Calculated properties

According to r2SCAN+rVV10, octylphosphonic acid adsorbed on bare TiN(100) (1.78 nm² cell) (remark: crowded by its periodic images; the adsorbed molecule has all but reacted) has a shortest distance from the molecule's P to the surface's N of 1.66 Å, a shortest distance from the molecule's O to the surface's Ti of 2.10 Å, a shortest distance from the molecule's H to the surface's N of 2.38 Å, an elongation of the molecule's most stretched P-O bond on adsorption of 16 % and a net Bader charge of the adsorbed molecule of -0.10 e.